First-principles data

Compound; Space group; Theory; Calculated band gap [eV]
Ag1 Au3 P2 Sb2 Sr4; Imm2; HSE12s; 0.0
In4NP2Bi; Pmm2; sX-LDA; 0.0